Computed values

zinc blende Zn0.67Mg0.33O with Sc on 8.33% of the cation sites and compensating vacancies on 4.17% of the cation sites, stress-free, one quasi-random Zn26Mg16Sc4O48 cell by r²SCAN+rVV10 → effective coordination number of Zn 4.0, mean bond length of Zn 1.969 Å, effective coordination number of Mg 4.0, mean bond length of Mg 1.962 Å, effective coordination number of Sc 3.9, mean bond length of Sc 1.978 Å
W(NtBu)2(NMe2)2 adsorbed on bare rutile SnO2(110), coverage 0.58 per nm², intact by r²SCAN+rVV10 (remark: not checked against measurements; partly dissociated, with a bond stretched by over 18%; the gap nearly closes, so it's sensitive to the cell and method; depends on the slab's thickness) → adsorption energy (negative if bound) -3.00 eV
reaction Ru(dmbd)* → Ru(CH3C(CH)C(CH2)CH3)* + H* on Ru/Si-terminated CsCl-type RuSi(110) precovered with 14.4 Si per nm², 0.97 nm² cell, dmbd: 2,3-dimethylbutadiene by rev-vdW-DF2 (remark: this method missed its lab check on clean surfaces' barriers; the barrier may be too high, as the path starts above the reactants' lowest state; the surface itself rearranges; the layer rearranges into a higher form than its reference, and a lower one may exist; the barrier may be too low, as DFT didn't follow the whole path) → activation barrier from the adsorbed reactant 1.93 eV
sulfur on the oxygen site near the a-HfO$_2$/1L-MoS$_2$ interface, 1.4 Å into the amorphous HfO2 from interface 2, at a site bonded to 3 Hf, Fermi level at the VBM of monolayer MoS2, against orthorhombic S8 and O2 molecules by r²SCAN+rVV10 (remark: one site in one model; a nearby site is lower; a lower state of another sort isn't counted; includes a wider rearrangement of the stack; not checked against measurements) → formation energy (charge +3) -0.03 eV
monoclinic InGaZnO$_4$ (P2/m), Va$_{Zn}$-W$_{In}$ pair, ordered cation arrangement, at the In site with 6 O nearest neighbours, mean distance 2.19 Å, net magnetization 0 μB in charge state +1 and 1 μB in charge state 0 by HISS (remark: such values missed their lab check) → relaxation energy (charge +1, from the geometry of charge 0) 1.01 eV, Huang Rhys factor (charge +1, from the geometry of charge 0) 27, effective phonon energy (charge +1, along the +1/0 configuration coordinate) 32 meV, relaxation energy (charge 0, from the geometry of charge +1) 1.04 eV, Huang Rhys factor (charge 0, from the geometry of charge +1) 29, effective phonon energy (charge 0, along the +1/0 configuration coordinate) 31 meV
short-circuited capacitor of tetragonal P4mm PbZr$_{0.5}$Ti$_{0.5}$O$_3$(001) with TiN(001) electrodes, 17 cation planes thick, ending in PbO, ordered alloy, rock-salt TiN strained to fit the film, abrupt single-domain model by r²SCAN+rVV10 (remark: not checked against measurements; the electrode is strained by up to 5.5%; a band edge is near the Fermi level in r2SCAN+rVV10, so carriers may spill into the film) → out-of-plane zero-field polarization of the structure in the film's middle 88.6 μC/cm²
amorphous Si$_2$N$_2$O terminated with 1.7 NH$_2$, 3.4 OH and 3.4 NH groups per nm², etch step (*O)Si(OH)3 + H2O(g) → *OH + Si(OH)4(g) (H2O breaking the last Si-O back bond, with a neighbouring group of the surface as the proton's relay; once the site has reacted with 2 H2O), scission of the 1.68 Å bond at the Si with starting Si-O bonds of 1.62, 1.63, 1.63 and 1.68 Å, in-plane cell area 1.18 nm² by r²SCAN+rVV10 (remark: one patch of a glass that a learned potential made; one site of one small amorphous model; the surface is metastable, as it has a lower form) → highest occupied level of the slab (before the step, relative to vacuum) -5.47 eV, lowest unoccupied level of the slab (before the step, relative to vacuum) -1.11 eV
an O vacancy with added N near the interface of amorphous Al2O3 on ZnO(11-20), 0.5 Å into the ZnO from interface 1 by r2SCAN (remark: one site in one model; not checked against measurements) → binding energy (positive if bound) relative to a free N atom (charge +1 before and after) 3.56 eV, binding energy (positive if bound) relative to a free N atom (charge 0 before and after) 4.72 eV, binding energy (positive if bound) relative to a free N atom (Fermi level at the VBM of ZnO) 2.42 eV, binding energy (positive if bound) relative to a free N atom (Fermi level at mid-gap of ZnO) 4.00 eV, binding energy (positive if bound) relative to a free N atom (Fermi level at the CBM of ZnO) 5.69 eV
CH$_3$C(CH)CH$_2$* → CH$_3$C(CH)CH* + H* on θ-CuAl$_2$(101) (Al/Cu-terminated) by rev-vdW-DF2 (remark: the surface itself rearranges) → C-H distance in the transition state (breaking bond) 1.78 Å, magnitude of the transition state's imaginary frequency (rigid slab) 819 cm-1, net Bader charge on the adsorbate in the transition state -1.83 e, zero-point correction to the forward barrier -0.19 eV
bare zinc-blende ZnS(110), surface Zn atom (bonded to 3 S, and to N of the adsorbate; level with the adsorbate-free surface's top heavy atom) beside intact adsorbed SiMe3(NMe2), adsorbed at a surface density of 0.82 × 10¹⁴ per cm² by r²SCAN+rVV10 → shortest bond length Zn-S 2.30 Å, longest bond length Zn-S 2.41 Å, bond length Zn-N (to the adsorbate) 2.14 Å
hydroxylated ZrO$_2$($\bar{1}$11) (monoclinic) with 2.3 terminal OH, 2.3 bridging OH and 2.3 H$_2$O per square nanometre, reaction O-H* + SiH3(NiPr2) → O-SiH3* + HNiPr2 (first ligand exchange), in-plane supercell area 1.33 nm² by ωB97M-V//r²SCAN+rVV10 (remark: r2SCAN+rVV10 missed its lab check on barriers; other bonds change too) → activation barrier (from the adsorbed state) 0.17 eV, transition-state energy (relative to the separated reactants) -0.85 eV, reverse barrier (from the adsorbed products) 0.50 eV
orthorhombic Mo$_2$C (Pbcn), vacancy-assisted Nb migration, on the Mo site, paired with a V_Mo, axes a < c < b by r2SCAN → Bader charge of Nb (in the lowest state) 1.30 e, magnetic moment of Nb (in the lowest state) 0 μB, relaxation volume (in the lowest state) -2.1 Å³, shortest Nb-C distance (in the lowest state) 2.14 Å
SiO$_2$ on (001) silicon under 1.5% in-plane biaxial compression, O atom (bonded to 2 Si at 1.60 to 1.71 Å with an angle of 140°; 3.0 Å from the defect's centre; 1.8 Å into the amorphous SiO2 from the interface) at interstitial O (charge -1; spin moment 1 μB; 4.1 Å into the amorphous SiO2 from the interface) in a stack by r²SCAN ΔSCF on HSE06 geometries (remark: atoms' shifts narrowly missed their lab check; one small model of the interface; the mean of any spin-split line; includes a wider rearrangement of the stack; atoms move off their sites; a lower structure may be missing; not converged with the cell's size) → core-level O 1s binding-energy shift (relative to the mean line inside the amorphous SiO2 without the defect) -2.04 eV
In-Zn-O in the amorphous phase (In:Zn at. ratio 1:2), Zn atom (bonded to 3 O; to 4 O without the defect; 2.21 Å from the defect) at an O vacancy holding two H (charge +2; as one H on metal and a hydroxyl; the missing O was bonded to 1 In and 3 Zn; nearest metals Zn at 1.9 Å, Zn at 2.0 Å, In at 2.2 Å, Zn at 2.2 Å and Zn at 2.8 Å) by r2SCAN (remark: not checked against measurements; a learned potential made the glass; without the cell's charged background, about 0.2 eV higher per unit of positive charge; with the core hole its sign may differ) → initial-state Zn 1s binding-energy shift (relative to its element's mean in the defect-free film) 0.87 eV, initial-state Zn 1s binding-energy shift (relative to the same atom without the defect) 0.38 eV
P_In near the interface of Al$_2$O$_3$ on InP(001) with In termination, 0.9 Å deep in InP, measured from interface 1 (upper cation-terminated (001) face of InP against Al$_2$O$_3$), 2 O + 2 P neighbours by TASK (remark: one site in one model; shallow levels aren't counted; includes a wider rearrangement of the stack) → stable charge with the Fermi level at the VBM of InP 2 e, stable charge with the Fermi level at the CBM of InP 0.00 e
NbAl3 (I4/mmm), interstitial P, under 1 bar of P2, if no compound forms by r²SCAN+rVV10 on rescaled r²SCAN geometries (remark: not checked against measurements) → log10 of the solubility in P atoms per host atom (100 °C) -45.9, log10 of the solubility in P atoms per host atom (400 °C) -27.5, log10 of the solubility in P atoms per host atom (800 °C) -18.8
an extra Sn atom in hydrogenated amorphous silicon carbide (SiC:H) with 42% H, mean over cells' lowest sites by r²SCAN+rVV10 on r²SCAN geometries (remark: not checked against measurements; the glass is a bond-switching model; inside a band) → transition level above valence band (+2/+1) -0.11 eV
O vacancy near the interface of SiO$_2$ on the polar faces of 4H-SiC, 3.5 Å into the amorphous SiO2 from interface 1, the Si face, (0001), of 4H-SiC against SiO2, total charge 0, reaction: Si-Si + a free H atom → Si• + H-Si, or a bridge of H by RPBE (remark: one path at one site in one model; the products have a lower arrangement; not checked against measurements) → reverse barrier 1.88 eV
In-Ga-O in the amorphous phase (In:Ga at. ratio 2:1), O atom (bonded to 3 In and 1 Ga; 2.38 Å from the defect) at an O vacancy holding one H (charge +1; as H on metal; the missing O was bonded to 2 In and 1 Ga; nearest metals Ga at 2.0 Å, In at 2.1 Å, In at 2.2 Å, In at 3.4 Å and In at 3.6 Å) by LAK on r²SCAN geometries (remark: such values missed their lab check; a learned potential made the glass; includes a lasting rearrangement of the glass) → quadrupole coupling C_Q of ¹⁷O 1.69 MHz
the reaction CH3* → CH2* + H* on Ir(211) precovered with 8.2 CH3 per nm², 1.09 nm² cell by harmonic transition-state theory on rev-vdW-DF2 (remark: this method missed its lab check on clean surfaces' barriers; the layer rearranges into a higher form than its reference, and a lower one may exist; the barrier may be too high, as the path starts above the reactants' lowest state) → log10 of the backward rate constant in s⁻¹ (300 °C, per site at unit coverages) 7.3
non-crystalline In–Ga–Zn oxide with [In]:[Ga]:[Zn] = 1:4:1, Ga atom (bonded to 4 O; 3.76 Å from the defect) at interstitial H (charge +1; as a hydroxyl; nearest metals Zn at 2.5 Å, Ga at 2.6 Å, In at 2.6 Å, Ga at 2.8 Å and Ga at 2.8 Å) by LAK on r²SCAN geometries (remark: such values missed their lab check; a learned potential made the glass; includes a lasting rearrangement of the glass) → quadrupole coupling C_Q of ⁷¹Ga 23.3 MHz
cubic OsAl (Pm$\bar{3}$m), vacancy-assisted Ru migration, substitutional on the Os site, paired with V_Os by r2SCAN (remark: this method missed its lab check; an upper bound) → activation energy of diffusion at a fixed vacancy concentration 2.79 eV
ordered Hf$_{0.5}$Zr$_{0.5}$O$_2$ (Pc), Au$_{Hf}$ center, polar orthorhombic phase, Hf and Zr in alternate (001) planes, charge 0, spin 1/2, about C1 symmetry, nucleus: O with 2 Hf at 2.04 to 2.12 Å and 1 Zr at 2.16 Å, 2.52 Å from the atom with the most spin by HSE06 → principal ¹⁷O hyperfine value (smallest in size) -1.69 MHz, principal ¹⁷O hyperfine value (middle in size) -1.86 MHz, principal ¹⁷O hyperfine value (largest in size) -28.9 MHz, core-polarization part of the isotropic ¹⁷O hyperfine coupling 7.59 MHz
Hf-site In near the a-HfO$_2$/a-InGaZnO$_4$ interface, distance to interface 1 = 0.4 Å, in a-HfO$_2$, O coordination number 6 by HSE06 (remark: one site in one model; a metastable level; includes a wider rearrangement of the stack; involves a charge at which the stack's own anions bond to each other; not converged with the cell's size; this method missed its lab check; includes rebonding) → mass-weighted displacement ΔQ between the charge states (+1/0) 19.4 amu^½ Å
bare Mo(110) surface, C atom (bonded to 3 H and C; one of 3 alike) of intact adsorbed (3-aminopropyl)triethoxysilane, adsorbed at a surface density of 0.65 × 10¹⁴ per cm² by PBEsol ΔSCF on r²SCAN+rVV10 geometries (remark: its lab check passed, but had no case like this; the hole is probably overscreened in this small cell) → core-level C 1s binding energy (from the Fermi level, calibrated to one measured line) 285.59 eV
Si4O5N2 on Si(001), Si dangling bond (backed by three Si, a centre of the Pb family) near the interface, 0.9 Å into the Si from interface 1, total charge -1, reaction: Si-H → bare Si + H in a nearby bond by HISS (remark: one path at one site in one model; an end point may not be fully relaxed; more than one step, with one saddle converged; the same calculation in HSE06 missed its lab check) → energy of the transition state relative to the neutral passivated site alone and an electron at the conduction edge of Si 3.00 eV
P63mc phase of ZnO incorporating 1.2×10²¹ Bi atoms per cm³ in place of 2.78% of its Zn atoms, periodically repeated neutral dopants, lattice constants fixed at the undoped r2SCAN values, no SOC by r2SCAN (remark: not checked against measurements) → shift of the valence band edge on doping (aligned at the host's cores) 0.002 eV, spectral weight kept by the valence band edge 90 %, share of the valence band edge on Bi 0.0 %, shift of the conduction band edge on doping (aligned at the host's cores) 0.362 eV, spectral weight kept by the conduction band edge 73 %, share of the conduction band edge on Bi 6.9 %
hydroxylated monoclinic HfO2(-111), with 2.3 terminal OH and 2.3 bridging OH per nm², band of the torsion of OH bonded to Hf (one mode per cell) at the reacting site before the step O-H* + ZrCl4 → O-ZrCl3* + HCl, 1.3 nm² cell by rev-vdW-DF2 (remark: not checked against measurements) → infrared intensity (per cell, field normal to the surface) 24 km/mol
AuAl2 (Fm-3m), In migration by the vacancy mechanism, on Al's site, paired with a vacancy of Al, rich limits set by the pure elements or spontaneous vacancies, ignoring other compounds by PBEsol on r²SCAN geometries (remark: the same calculation in r2SCAN missed its lab check; diffusion in real samples may be far faster) → activation energy of diffusion with equilibrium vacancies (Au-rich) 2.02 eV, activation energy of diffusion with equilibrium vacancies (Al-rich) 2.70 eV
In-Zn-O in the amorphous phase (In:Zn at. ratio 1:1), Zn atom (neighbours O at 1.92, 1.94 and 2.03 Å; H at 1.77 Å; nearest metal Zn at 2.73 Å; 1.77 Å from the defect) at an O vacancy holding one H (charge +1; as H on metal; the missing O was bonded to 1 In and 3 Zn; nearest metals Zn at 2.0 Å, In at 2.2 Å, Zn at 2.3 Å, In at 3.0 Å and Zn at 3.1 Å) by r2SCAN (remark: not checked against measurements; a learned potential made the glass; includes a lasting rearrangement of the glass; without the cell's charged background, about 0.2 eV higher per unit of positive charge; with the core hole its sign may differ) → initial-state Zn 1s binding-energy shift (relative to its element's mean in the defect-free film) 0.52 eV, initial-state Zn 1s binding-energy shift (relative to the same atom without the defect) 0.63 eV
non-crystalline In–Ga–Zn oxide with [In]:[Ga]:[Zn] = 1:1:2, O atom (neighbours Ga at 1.83 Å (which has 4 O), Ga at 1.85 Å (4 O), Zn at 2.14 Å (4 O); 3.19 Å from the defect) at an O vacancy (charge 0; the missing O was bonded to 1 In and 2 Zn; nearest metals Zn at 1.9 Å, Zn at 2.0 Å, Ga at 2.7 Å, In at 2.7 Å and Zn at 3.5 Å) by LAK ΔSCF on r²SCAN geometries (remark: not checked against measurements; a learned potential made the glass) → core-level O 1s binding-energy shift (relative to its element's mean in the defect-free film) 0.39 eV
diamond cubic Si (Fd-3m), Au on Si's site next to Ga on Si's site, charge -1, spin 1/2, about Cs symmetry, nucleus: Si with 3 Si at 2.34 to 2.37 Å and 1 Ga at 2.39 Å, 4.49 Å from the atom with the most spin, mean of 2 alike by HSE06 → net spin on the atom (in its Voronoi cell) 0.019 electrons, net s spin on the atom (in its PAW sphere) 0.002 electrons, net p spin on the atom (in its PAW sphere) 0.008 electrons